| Formula | Symmetry | Functional | Result |
|---|---|---|---|
| B2GeHgO6 | R-3 | r2SCAN | mean electron mass 0.50 m_e |
| CdHgZr | F-43m | r2SCAN | volume 24 Å³/atom |